Computed values

Formula; Symmetry; System; Method; Remark; Maximum traction under rigid separation (estimated at the r2SCAN peak-traction opening) [GPa]
tantalum nitride (TaN); Fm-3m; mode I cleavage on (111), interlayer spacing 1.27 Å at the cut, Ta termination on one face and N on the other; RPBE on rescaled r²SCAN geometries; "not checked against measurements; in r2SCAN the structure is unstable, or nearly so, even before it's strained"; 37.0